Simulation summary

PBEsol run on cubic RhGa3 [Pm-3m, no. 221] finished: density of states within about 0.2 eV of the Fermi level = 0.554 states/eV per atom
LDA run on B2 VRu, shear strain of +3.6% between the [001] and [110] directions finished: density of states within about 0.2 eV of the Fermi level = 1.589 states/eV per atom, mean Fermi velocity = 3.039 10⁵ m/s
revTPSS run on orthorhombic LaPd [Cmcm, no. 63] finished: density of states within about 0.2 eV of the Fermi level = 0.748 states/eV per atom, mean Fermi velocity = 4.948 10⁵ m/s
LDA run on hexagonal Ti [P6/mmm, no. 191] (remark: doubtful: the average over energy may be far from the value at the Fermi level itself, and can even change the other way) finished: density of states within about 0.2 eV of the Fermi level = 0.974 states/eV per atom